DFT results

## Ag5Au3 (Pmm2)
EAM (force field) results
K_0: 115 GPa